Simulation summary

According to DFT-PBEsol, a slab cut parallel to the (101̄0) plane of Ti₃Nb₃GeSi₂ (about 12 Å thick, orientation given in the ordered crystal's axes, with platinum in place of the outermost silicon) has a workfunction of 4.28 eV.

According to PET-OMat-S (machine-learned potential), HfTi₄MoN₆ [C2/m, No. 12] has a heat of formation of -1.53 eV/atom.

According to r²SCAN+SOC, the (101̄0) face of Sc₆ZnTe₂ [P6̄2m, No. 189] (t_film = 6.7 Å) has a computed band gap of 0.00 eV.

According to DFT-r2SCAN, a niobium substitutional on vanadium in ScVO₄ [Cmcm, No. 63] (1/6 substitution) has an energy of substitution of -0.50 eV.

In experiments on undoped MoSe2 (2H, P63/mmc), the band gap is 1.1 eV (bulk, indirect). According to r²SCAN+D3(BJ), a hafnium substitutional on molybdenum in 2H-MoSe₂ [P6₃/mmc, No. 194] (1/8 substitution) has a computed widest band gap in the vicinity of the Fermi level of 0.552 eV and a computed E_gap (HOMO-LUMO) of 0.000 eV.

According to DFT (LDA), the (0 1 0) face of Sc₆As₅Se [C2/m, No. 12] (t_film = 17.2 Å) (remark: doubtful: it includes the strain energy of another functional's geometry) has a γ_surf of 1.75 J/m².

According to DFT-r2SCAN, P substituting for Cu in stannite Cu2CdSnSe4 [I-42m] (12.5% P) has a length of lattice vector a of 5.836 angstrom, a unit cell dimension c of 11.77 angstrom, a mean dopant-site bond length (CN = 4) of 2.626 angstrom and a change in average atomic volume of 1.955 %.

According to HSE03+SOC, the (1 0 0) face of Ti₂TaGe₂ [P4/mbm, No. 127] (t_film = 6.8 Å) has a DOS within ~0.2 eV of EF of 0.633 states/eV per atom.